{"compound": "AcBr2F", "space_group": "P6_3/mmc", "method": "DD-r2SCANH with spin-orbit coupling", "DD-r2SCANH minimum direct gap minus fundamental gap [eV]": 0.00}